Simulation summary

## As1 Cl2 F6 K3 in C2/m
r2SCAN results
zz component of the As electric-field-gradient tensor in its principal axis system: 1.07 ×10²¹ V/m²
ηQ(As): 0.22
As NQCC (absolute value): 8.07 MHz
highest NQR transition frequency for As: 4.07 MHz
zz component of the Cl electric-field-gradient tensor in its principal axis system: 2.38 ×10²¹ V/m²
ηQ(Cl): 0.19

## O10 S3 Sr1 in P21/c
r2SCAN results
shear modulus of elasticity: 14.4 GPa
Young's modulus: 36.2 GPa
Poisson ratio: 0.26
ρ: 2.68 g/cc
hydrostatic bulk modulus: 23.8 GPa
A^U: 0.63

## Al1 Fe1 Li1 Mo1 in F-43m
r2SCAN results
L*: 84
CIELAB a* (+ red, − green): 1
b* value: 3
chroma (C*ab): 3

## Ti3MoMn in Cmcm
r2SCAN results
formation energy from the elements: -0.07 eV/atom

## Cd1 Cl6 K1 Mn1 in C2/c
r²SCAN+U+rVV10 results
nearest-neighbour Mn–Cl distance: 2.32 Å
nearest-neighbour Cd–Cl distance: 2.52 Å
nearest-neighbour K–Cl distance: 3.05 Å

## C15H12O2 in P21
r²SCAN+rVV10 shifted to the HSE06 gap results
static index of refraction (electronic only): 1.78
high-frequency dielectric constant: 3.17
refractive index at 589 nm: 1.82
zero-frequency electronic birefringence Δn(0): 0.087
optical anisotropy Δn (589 nm): 0.095
Abbe number Vd: 25

## Ca2 Lu1 Se3 in P-3m1
r2SCAN results
5d orbital population per Lu atom (occupied states): 2.2
4f orbital population per Lu atom (occupied states): 14
Lu 4f-band center vs. EF (occupied states): -6.66 eV
4p orbital population per Se atom (occupied states): 5.1
Se 4p-band center vs. EF (occupied states): -4.80 eV

## C25H30Ag2B2F8N10O2 in P1
r²SCAN+rVV10 results
⟨q_Bader⟩(F): -0.87 e

## Au1 O6 Pt3 in Cmmm
r2SCAN results
elastic constant C44: 4.0 GPa
elastic constant C55: 48.8 GPa
elastic constant C66: 124 GPa

## Bi1 Mo1 S1 in C2/m
HSE06 results
calculated energy gap including spin-orbit interaction: 0.00 eV

## Ho2 Zn17 in R-3m
r2SCAN results
bare Drude plasma energy: 4.48 eV
lowest bare plasma energy over all polarisations: 4.40 eV
lowest volume plasmon energy Ep: 12.69 eV
−ε1/ε2 at 633 nm: 0.02
solar absorptance αs (opaque): 35 %
T_vis of a 10 nm film: 14 %

## Cs2AgCrCl6 in P-3m1
r²SCAN+U+rVV10 results
volume: 27.7 Å3/atom

## K1 S8 V5 in Cm
r2SCAN results
formation energy from the elements: -1.30 eV/atom

## B8 Ru7 Sr2 in P42/m
r2SCAN results
400–700 nm absorption cross section per volume of a sphere in water in the small-particle limit: 11 μm²/μm³
700–1350 nm absorption cross section per volume of a sphere in water in the small-particle limit: 4.9 μm²/μm³

## Sc5CoCu2 in Pbam
r2SCAN results
μ_0M_s: 0.007 T
spin polarisation at the Fermi level: 5 %

## Ag2 Ca2 Cs1 F7 in I4/mmm
r2SCAN results
⟨q_Bader⟩(Cs): 0.91 e
⟨q_Bader⟩(Ag): 0.75 e
⟨q_Bader⟩(Ca): 1.68 e
⟨q_Bader⟩(F): -0.82 e